Simulation summary

## TaNi3 (space group Pmmn), after r2SCAN structural relaxation, unit cell with a < c < b
r2SCAN + Boltzmann transport with a constant mean free path results
remark: not checked against measurements
transverse orbital magnetoresistance Δρ/ρ at Bλ = 100 T nm (averaged over three axes): 0.97 %
transverse orbital magnetoresistance Δρ/ρ at Bλ = 1000 T nm (averaged over three axes): 30 %
longitudinal orbital MR (three-axis average, field × mean free path = 100 T nm): 0.45 %
longitudinal orbital MR (three-axis average, field × mean free path = 1000 T nm): 9.2 %

## In-Ga-Zn oxide (amorphous, 1:3:2 metal atomic ratio), O atom (bonded to 1 In and 2 Ga at 1.86 to 2.19 Å), pristine, quenched model 5
LAK on r2SCAN geometries results
remark: such values missed their lab check; a learned potential made the glass; the sign means little, as η is near 1
¹⁷O NMR quadrupolar coupling parameter C_Q: 2.28 MHz

## SiO2 glass of ordinary density modelled by the bond-switching method, reaction Si-O + H2O → Si-OH + H-O of one molecule with one Si-O bond, for cleavage of one 1.63 Å bond selected for a low transition-state energy, where the attacked Si has 4 O neighbors and the departing O has 2 Si neighbors, with an Si–O–Si angle of 130°
r2SCAN+rVV10 results
remark: not checked against measurements; the glass is a bond-switching model
ΔE(free molecule + empty glass → pre-reaction complex): -0.31 eV

## bilayer α-In2Se3 with oppositely polarized layers (tetrahedral sides outward) sliding from AbBcA BaCcB into AbBcA CbAaC registry, ε_biaxial = -2%, registry given bottom first, anions in caps
r2SCAN+rVV10 results
remark: not checked against measurements; a layer's own planes slip at some shifts, so it may keep its form only by symmetry
lattice constant (fixed at the monolayer value under this strain): 3.947 angstrom
change in the electrostatic potential rise from the vacuum below to the vacuum above: -32.2 mV
2D switchable OOP polarization (half the absolute change in dipole moment per area): 0.142 pC/m
interlayer binding energy Eb: 16.30 meV/Å²
maximum lateral force per unit area during interlayer sliding: 309 MPa